With r2SCAN, we obtain for interstitial B at the MoSi₂(110)/TaN(0001) coincidence interface (tetragonal MoSi₂, Ta-terminated WC-type TaN) (minimum-energy interstitial site, 1 solute atom/0.71 nm², supercell matching 4:9 surface cells, rotation θ = 0.1°, ε(TaN) = 2.8%, 2.5%) (remark: not checked against measurements; an idealized interface, with no sites tried inside the TaN) an interstitial segregation energy with respect to bulk MoSi₂ (negative if segregation is exothermic) of -1.83 eV.